DFT results

With r2SCAN with spin-orbit coupling, we obtain for rhombohedral HgS2Sr (R-3m) a r2SCAN Rashba fraction of the CBM spin texture of 0.00 % and a r2SCAN VBM valley splitting of 0.000 meV.